HISS predicts that hexagonal YPdP (No. 194) has a lowest optical-branch frequency at the BZ center (negative for an imaginary mode) of 53.39 cm^-1.

PBEsol predicts that orthorhombic Ga₃Al₂P₃Sb₂ (No. 44) (-3% biaxial strain in the (001) plane, other dimensions held) has a lowest optical-branch frequency at the BZ center (negative for an imaginary mode) of 28.98 cm^-1.

PET-OMAD-S+D3(BJ) (machine-learned potential) predicts that monoclinic HgSb₂Se₂Cl₂ (No. 12) has a lowest optical-branch frequency at the BZ center (negative for an imaginary mode) of 27.42 cm^-1.

r2SCAN predicts that tetragonal WPd₃ (No. 139) has a lowest optical-branch frequency at the BZ center (negative for an imaginary mode) of 118.4 cm^-1.

r2SCAN gives SrYAgS2Se (Cmcm) a lowest optical-branch frequency at the BZ center (negative for an imaginary mode) of 34.25 cm^-1.

PBEsol gives tetragonal BaPtZn₂Sn (No. 107) a lowest optical-branch frequency at the BZ center (negative for an imaginary mode) of 41.28 cm^-1.

r2SCAN predicts that t-hafnium oxide (-2.4% biaxial strain in the (100) plane) (remark: doubtful: two programs disagree under PBEsol) has a lowest optical-branch frequency at the BZ center (negative for an imaginary mode) of -54.67 cm^-1.

r2SCAN predicts that tetragonal In₂Al₂AsSb₃ (No. 115) (on the lattice of In2Al2PSb3) has a lowest optical-branch frequency at the BZ center (negative for an imaginary mode) of 45.90 cm^-1.

r2SCAN predicts that In3Al2P4Sb (Imm2) (+1.6% uniaxial strain along [100], other dimensions held) has a lowest optical-branch frequency at the BZ center (negative for an imaginary mode) of 47.11 cm^-1.

r2SCAN predicts that tetragonal Pb₃SnSeTe₃ (No. 123) (+2% biaxial strain in the (001) plane) has a lowest optical-branch frequency at the BZ center (negative for an imaginary mode) of -65.98 cm^-1.

r2SCAN gives chalcopyrite ZnSiSb₂ (-0.5% biaxial strain in the (100) plane) a lowest optical-branch frequency at the BZ center (negative for an imaginary mode) of 59.69 cm^-1.

PBEsol gives trigonal K₂GaO₂F (No. 164) a lowest optical-branch frequency at the BZ center (negative for an imaginary mode) of 91.53 cm^-1.

HSE06 gives monoclinic PbMg₄Te₂Se₃ (No. 8) a lowest optical-branch frequency at the BZ center (negative for an imaginary mode) of 31.56 cm^-1.

MACE-MPA-0 (machine-learned potential) gives TiPdB (P-3m1) a lowest optical-branch frequency at the BZ center (negative for an imaginary mode) of 50.54 cm^-1.

PBEsol predicts that LaNi2As2 (I4/mmm) (-0.75% biaxial strain in the (001) plane) has a lowest optical-branch frequency at the BZ center (negative for an imaginary mode) of 13.94 cm^-1.

PBEsol gives tetragonal Co₂PtNi (No. 139) (-1% biaxial strain in the (100) plane) a lowest optical-branch frequency at the BZ center (negative for an imaginary mode) of 167.1 cm^-1.

HSE06 predicts that tetragonal YGaAl₂ (No. 123) has a lowest optical-branch frequency at the BZ center (negative for an imaginary mode) of 106.6 cm^-1.

HISS predicts that orthorhombic TiNbFe (No. 74) has a lowest optical-branch frequency at the BZ center (negative for an imaginary mode) of 44.01 cm^-1.

PBEsol predicts that post-perovskite calcium stannate has a lowest optical-branch frequency at the BZ center (negative for an imaginary mode) of 84.55 cm^-1, a κl,avg (300 K) of 10.91 W/mK and a Tr(κL)/3 at 300 K with zero isotopic mass variance of 11.09 W/mK. In experiments on CaSnO3 (Pnma), the thermal conductivity is 0.0333 W/(cm K), or 3.33 W/(m K) (ceramic, 338.6 K, sample density 5.08 g/cm3, water absorption 0.57%, longitudinal heat flow).

PBEsol predicts that GeS2 (I-42d) (-1.2% uniaxial strain along [110]) has a lowest optical-branch frequency at the BZ center (negative for an imaginary mode) of 88.55 cm^-1.

HSE06 gives orthorhombic MoZnB₄ (No. 71) a lowest optical-branch frequency at the BZ center (negative for an imaginary mode) of 77.62 cm^-1.

BEEF-vdW predicts that 1T-tantalum diselenide (-1.6% uniaxial strain along [11-20]) has a lowest optical-branch frequency at the BZ center (negative for an imaginary mode) of 140.3 cm^-1.

r2SCAN predicts that tetragonal CuHg₂GaS₄ (No. 82) has a lowest optical-branch frequency at the BZ center (negative for an imaginary mode) of 35.56 cm^-1.

HSE12s predicts that L10 iron platinum (+1% uniaxial strain along [100]) has a lowest optical-branch frequency at the BZ center (negative for an imaginary mode) of 160.5 cm^-1.

LDA gives monoclinic TiSn₂Se₆ (No. 12) (-3% biaxial strain in the (001) plane) a lowest optical-branch frequency at the BZ center (negative for an imaginary mode) of 38.39 cm^-1.

PBEsol predicts that RbAgGe2 (P4/mmm) has a lowest optical-branch frequency at the BZ center (negative for an imaginary mode) of -33.67 cm^-1.

r2SCAN gives HfTiPd2W2 (Imm2) a lowest optical-branch frequency at the BZ center (negative for an imaginary mode) of -28.21 cm^-1.

HSE03 gives Ni2B (I4/mcm) (+2% biaxial strain in the (001) plane) a lowest optical-branch frequency at the BZ center (negative for an imaginary mode) of 121.9 cm^-1.

HSE06 predicts that orthorhombic SnGeO₄ (No. 47) has a lowest optical-branch frequency at the BZ center (negative for an imaginary mode) of 90.01 cm^-1.

PET-OMat-S (machine-learned potential) gives B11 TiAu (+0.8% uniaxial strain along [001]) a lowest optical-branch frequency at the BZ center (negative for an imaginary mode) of 93.31 cm^-1.

HISS predicts that Cu3S2 (R32) has a lowest optical-branch frequency at the BZ center (negative for an imaginary mode) of 103.3 cm^-1.

PBEsol gives orthorhombic Sc₃In₂GaN₆ (No. 38) a lowest optical-branch frequency at the BZ center (negative for an imaginary mode) of -67.09 cm^-1.